- reaction HI* → H* + I* on Ir(111) precovered with 2.5 Me-amd per nm², 1.61 nm² cell, Me-amd: N,N'-dimethylacetamidinate: rev-vdW-DF2 (remark: the saddle is mainly another motion than the bond's breaking) I-H bond length in the transition state (breaking bond) 1.63 Å, modulus of the imaginary harmonic frequency of the transition structure on a rigid slab 209 cm⁻¹, q$_{Bader}$(ads) at the TS 0.03 e, ZPE correction to the forward barrier 0.00 eV